First-principles data

| Crystal | Symmetry | Case | Theory | Remark | Result |
|---|---|---|---|---|---|
| tetragonal tantalum nitride Ta4N5 | I4/m | magnesium hopping between interstitial positions | r2SCAN | - | QB(Mg, TS) from Bader charge analysis 1.72 e; local magnetic moment on Mg in the transition state 0 Bohr magnetons; relaxation volume at the saddle point 11.6 Å3; shortest Mg-N interatomic distance at the saddle point 2.07 angstrom |
| added magnesium atom in amorphous silicon oxycarbide with 9% C and no H | - | q = 0 e, averaged over the simulation cells | r2SCAN | the glass is a bond-switching model | QTAIM charge of Mg at the start of migration 1.74 e; total magnetization at the starting point of the migration path 0.0 Bohr magnetons; shortest interatomic distance to Mg in the initial state of migration 1.90 angstrom; lattice strain energy of the amorphous network before the migration jump 5.85 eV |